{"formula": "V-Mo compound VMo", "case": "(001)-oriented slab, approx. thickness: 12 Å, orientation: {100} (parent cubic basis), substitution: W for outermost Mo", "xc": "SOGGA", "electron work function [eV]": 4.31}
{"formula": "yttrium cobalt copper sulfide (Y4CoCuS2)", "sg": "No. 6", "xc": "PBEsol", "D(E) averaged from about 0.4 eV below to about 0.4 eV above EF [states/eV per atom]": 0.655, "mixing enthalpy with respect to Cmcm Y2CuS and Cmcm Y2CoS [meV/atom]": 12.12}